Simulation summary

Formula, Symmetry, System, Functional, Remark, Result
Na₂AgP₂O₇, "C2/c, monoclinic", -, r²SCAN, -, mean vibrational wavenumber of the Na sublattice 193 cm-1; mean vibrational wavenumber of the Ag sublattice 140 cm-1; mean vibrational wavenumber of the P sublattice 622 cm-1; mean vibrational wavenumber of the O sublattice 503 cm-1
CrTiSbO₆, "P4₂nm, tetragonal", -, r2SCAN+U and HSE06, -, ε_∞ 4.89; ionic permittivity 13.4; optical refractive index 2.21; optical birefringence 0.159; sub-gap reflectivity R 0.142; high-frequency polarizability α_∞ 13.0 Å³ per formula unit
CsAl(NH₂)₄, "P4/n, tetragonal", p-type carriers, HSE06 with spin–orbit coupling, "The holes are so heavy that they may hop rather than move in bands, which the calculation assumes", Seebeck coefficient at 900 K and a carrier concentration of 1e+18 cm⁻³ 820 μV K⁻¹; Seebeck coefficient at 900 K and a carrier concentration of 1e+19 cm⁻³ 622 μV K⁻¹; Seebeck coefficient at 900 K and a carrier concentration of 1e+20 cm⁻³ 423 μV K⁻¹; Seebeck coefficient at 900 K and a carrier concentration of 1e+21 cm⁻³ 220 μV K⁻¹
Ba3Si4, P42/mnm, -, r2SCAN with spin–orbit coupling, "The undoped crystal's own electrons and holes change the coefficient by 10 μV/K or more up to 10¹⁹ per cm³ at 300 K, up to 10²⁰ at 600 K and up to 10²¹ at 900 K, and the second set's often at heavier doping and lower temperature too. Those values, of which some even have their sign reversed, hang on the gap, and on giving electrons and holes the same relaxation time. r2SCAN usually makes a gap too narrow. HSE06 gives these bands a gap of 0.33 eV", undoped electrical conductivity over relaxation time at room temperature 0.36 ×10¹⁸ per Ω m s; undoped electrical conductivity over relaxation time at 600 K 2.3 ×10¹⁸ per Ω m s; undoped electrical conductivity over relaxation time at 900 K 5.7 ×10¹⁸ per Ω m s
Zn₃BeS₄, "I4̄2m, tetragonal", -, r²SCAN, signs depend on the cell's orientation, second-order NLO tensor element d14 -7.47 pm/V
GeB₄O₇, "Pmn2₁, orthorhombic", -, r²SCAN, -, "rms vibrational amplitude of Ge in the a direction at 298 K 0.072 Å; RMS atomic displacement (Ge, b axis, 298 K) 0.081 Å; rms vibrational amplitude of germanium in the c direction at 298 K 0.068 Å; rms vibrational amplitude of B in the a direction at 298 K 0.059 Å; RMS atomic displacement (B, b axis, 298 K) 0.059 Å; rms vibrational amplitude of boron in the c direction at 298 K 0.058 Å"
CuC₂N₃, "Cmcm, orthorhombic", -, r2SCAN+rVV10, -, "maximum phonon wavenumber 2397 cm-1; phonon band centre 613 cm-1; θ_D (from mean phonon frequency) 1176 K; largest phonon band gap 771 cm-1; energy of zero-point lattice vibrations 114.0 meV/atom; constant-volume specific heat (Cv, 298 K) 0.758 J g⁻¹ K⁻¹"
BaAu₂GeSe₂S₂, "C2, monoclinic", -, r2SCAN and r2SCAN+rVV10, signs depend on the cell's orientation, r41 -1.16 pm/V; r22 -0.56 pm/V
HgZnSe₂, "Pmn2₁, orthorhombic", -, HSE06 with spin–orbit coupling, -, undoped Seebeck coefficient α at 600 K (scattering rate ∝ DOS) -680 μV K⁻¹; undoped Seebeck coefficient α at 900 K (scattering rate ∝ DOS) -452 μV K⁻¹
Ca2In2O5, Ima2, -, r²SCAN, -, NLO coefficient d_powder 1.41 pm/V; maximum second-order NLO coefficient d for co-polarized fundamental and SH waves 2.27 pm/V; Miller's rule coefficient Δ 0.057 pm/V
Hf(P₂S₆)₂, "I4₁/a, tetragonal", -, r²SCAN, -, highest polar LO phonon frequency 627 cm-1
Ca₂MgAs₂, "Cmc2₁, orthorhombic", at 300 K, r2SCAN+rVV10, -, cutoff frequency for 50% of the phonon heat transport 54 cm-1; cutoff frequency for 90% of the phonon heat transport 127 cm-1
Zr2Pt2InSb, I-42d, -, r²SCAN, -, elastic modulus c11 219 GPa; elastic modulus c12 104 GPa; elastic modulus c13 104 GPa; elastic modulus c33 216 GPa; elastic modulus c44 71.8 GPa; elastic modulus c66 72.1 GPa
LiGaRh₄O₈, "F4̄3m, cubic", at 600 K, r²SCAN, -, phonon thermal conductivity 22 W m⁻¹ K⁻¹; monoisotopic lattice thermal conductivity 22 W m⁻¹ K⁻¹; lattice thermal conductivity at a crystallite size of 100 nm 11 W m⁻¹ K⁻¹; phononic thermal diffusivity 6.3 mm²/s; constant-volume volumetric heat capacity ρc_v 3.50 MJ/(m³ K); anharmonic phonon line width in % of frequency (heat-capacity-weighted average) 1.6
W₂SeS₃, "Pm, monoclinic", at 600 K, r2SCAN+rVV10, -, κ_lat (a axis) 40 W m⁻¹ K⁻¹; lattice thermal conductivity along the b axis 45 W m⁻¹ K⁻¹; κ_L along c 11 W m⁻¹ K⁻¹
delafossite AgInO₂, -, -, r²SCAN, -, highest polar LO phonon frequency 641 cm-1